Task: estimate the DFT (r2SCAN) result for Cu4Ni2Y in #139 (remark: doubtful).
Answer: phonon resistivity ρph perpendicular to c at room temperature 10.66 μΩ cm

Task: estimate the hybrid DFT (HSE06) result for SrKAs in #216.
Answer: average electron effective mass 0.21 m0

Q: What does hybrid DFT (HSE06) give for YSc5AlN7 in R3m (-3% uniaxial strain along [1-100])?
A: The calculated minimum vertical band gap is 1.856 eV, the total energy per atom referenced to zero strain is 12.31 meV per atom and the applied uniaxial stress (σ > 0 for tension) is -11.83 GPa.

Q: What does MACE-MPA-0+D3(BJ) (machine-learned potential) give for HfSn2S6 in R-3?
A: The V/N is 22.1 A^3/atom.

Task: estimate the DFT (LDA) result for ordered Hf0.5Ti0.5C in #59.
Answer: density of electronic states g(E) within roughly 0.2 eV on either side of the Fermi level 0.151 states/eV per atom

Q: What does PET-OMat-S (machine-learned potential) give for GaScLi2Te4 in #82 (remark: without LO-TO splitting)?
A: The ω_max(Γ) is 287 cm-1.

Task: estimate the TASK result for Cd3STe2 in #44.
Answer: calculated minimum vertical band gap 1.804 eV

Q: What does DFT (r2SCAN) give for Zn2SrMgO4 in #121?
A: The ρ is 4.999 g cm⁻³, the mean distance to the closest neighbouring atom is 2.032 Å, the lattice parameter a is 5.321 Å, the c lattice constant is 7.194 Å and the average of the 4 shortest interatomic distances from the Sr site is 2.452 Å.